Calculations on RaTaO3 (Pm-3m) with DFT (r2SCAN) yield a width of the transparency window above the lowest plasmon of 3.05 eV, a width of the spectral range with hyperbolic behavior of 0.00 eV, a C* value in CIELAB colour space of 85, a L* value of 63, a CIELAB red–green component of 54 and a b* of 66.
Calculations on CaPt3Si (P4mm) with DFT (r2SCAN) yield a ρ of 12.15 g/cm^3, a signed distance to the hull of all other phases (positive above) of -23 meV atom⁻¹, an E_coh of 5.77 eV/atom and a D(EF) of 0.19 per eV per atom.
With r²SCAN+rVV10, we obtain for the CsTl3Sn4S6(2 1 -1) surface (No. 4) a surface energy of 0.33 J m⁻².
With DFT (r2SCAN), we obtain for La10Se9S10 (No. 81) an E_f of -2.17 eV/atom.
With the bands' velocities (r²SCAN, with PBEsol's spin-orbit correction), we obtain for TaVWRe (No. 216) (spin-orbit: if heavy) an unscreened free-carrier plasma energy (r2SCAN meta-GGA, any SOC correction included) of 6.22 eV.
With r²SCAN+rVV10, we obtain for Bi4MnS7 (No. 164) a bulk modulus of 38 GPa.
With HSEsol, we obtain for CdZnSiSe4 (No. 82) a calculated smallest direct gap of 2.68 eV, a ρ of 5.14 g/cm^3 and a signed distance to the hull of all other phases (positive above) of 12 meV atom⁻¹.
Calculations on LuZnPO (No. 166) (temperature: 300) with Boltzmann equation in r²SCAN+rVV10 yield an isotropically averaged lattice contribution to the thermal conductivity at 300 K (vdW-corrected r2SCAN) of 6.9 W m-1 K-1, a κ_lat along the lowest-conductivity axis (T = 300 K, BTE, r²SCAN) of 4.53 W m-1 K-1, a ratio of κL in the most conductive direction to that in the least conductive at 300 K (Boltzmann transport, r²SCAN) of 1.80, an average relative linewidth ⟨Γ/ω⟩ at 300 K from the r2SCAN phonon Boltzmann equation of 1.79 % and a ratio of coherence conductivity κc to total lattice thermal conductivity κL at 300 K (BTE with the r2SCAN functional) of 2.49 %.
Calculations on MgTiRuSi (No. 216) with hybrid DFT (HSE06) yield a calculated bandgap of 1.59 eV.
Calculations on Pd2Be17 (No. 187) with DFT (r2SCAN) yield a volume of 8.7 Å³/atom.
With r²SCAN+rVV10, we obtain for zinc-blende magnesium telluride a modulus of elasticity in shear of 13 GPa and a modulus of elasticity in tension of 36 GPa.
With DFT (r2SCAN), we obtain for VRu2Rh8Ir (No. 139) a bulk modulus of 293 GPa.
Calculations on ScBeSi (No. 194) with phonons alone in PBEsol, at 300 K yield an electron mean free path λ (300 K) of 7.5 nm.
With r²SCAN, of the electrons alone, at long wavelengths, we obtain for Pr3HfAs2F7 (P63/mmc) a Δn of 1.044 and an optical index n of 2.805.
With r²SCAN, quasi-harmonic to first order, we obtain for La2NiOs3 (No. 166) an αV/3 at 300 K (r2SCAN) of 8.9 ppm/K, an average linear thermal expansion coefficient from 300 to 1000 K calculated with r2SCAN of 9.1 ppm/K, an average Grüneisen parameter at 300 K (r2SCAN) of 1.95 and a thermal pressure coefficient αK_T at 300 K calculated with r²SCAN of 4.29 MPa/K.
With HSEsol, we obtain for Pb2CdMn2Se3Br4 (No. 12) a site magnetic moment (max.) of 4.43 Bohr magnetons, a μ0M of 0.00 T and a min(E_non-FM) − EFM of -27 meV per magnetic atom.